| Crystal | Space group | System | Method | Remark | Smallest eigenvalue of the on-site force-constant matrix of Mo [eV/Å²] | Mo self-force constant in the principal direction of intermediate stiffness [eV/Å²] | on-site force constant of Mo along the stiffest direction [eV/Å²] |
|---|---|---|---|---|---|---|---|
| zinc-blende BP | F-43m | Mo_B, zero net charge, N↑ − N↓ = 1 | r²SCAN | rough, as its electronic state depends on the k-points | 25.1 | 26.1 | 26.3 |